DFT results

Nb4WSiB2 [#140], (114) surface
functional: r²SCAN
surface energy: 3.06 J/m²

Ge3Te2O12 [#148], (01-12) surface
functional: r²SCAN
surface energy: 0.89 J/m²

TlLa16Ir15O48 (thallium lanthanum iridium oxide) [#2], (011) surface
functional: r²SCAN
remark: may be polar
surface energy: 1.27 J/m²

RuSbI [#198], (210) surface
functional: r²SCAN+rVV10
surface energy: 1.17 J/m²